Calculated properties

α-cristobalite SiO2(101) with 4.9 single silanols per nm², band of the Si-O stretch of OH bonded to Si (mixed with the motion of the slab's own bonds; bend of OH bonded to Si; the lower in wavenumber of 2 such; one mode per cell) at the reacting site after the step O-HfI3* + H2S → O-HfI2(SH)* + HI (earlier: HfI4 binds at O-H and loses I as HI), 1.6 nm² cell; PBEsol (remark: not checked against measurements; the product may have lower forms; rough, from few k-points); per-cell infrared absorption intensity summed over x and y in the surface plane 180 km/mol